Computed values

Task: estimate the Stillinger-Weber (force field) result for Cd2ZnHgSe4 in Pc, monoclinic.
Answer: shear modulus (Hill average) 27.56 GPa, Young's modulus (Hill average) 71.15 GPa, highest zone-centre vibration of the computed cell 305.6 cm⁻¹ and energy of mixing from CdHgSe2 and CdZnSe2 in the Pmn21 structure 4.171 meV/atom